Calculated properties

crystal; case; functional; remark; activation barrier from the adsorbed reactant [eV]; energy of the transition state less that on the clean surface, both relative to the gas [eV]
surface reaction (CH3)2NNH2_ads → CH3N(CH2)NH2_ads + H_ads on Ru(0001) with 5.9 × 10¹⁴ cm⁻² of preadsorbed CH3; surface cell area 1.02 nm²; r²SCAN+rVV10//rev-vdW-DF2; the same calculation in rev-vdW-DF2 missed its lab check on clean surfaces' barriers; 0.39; 0.88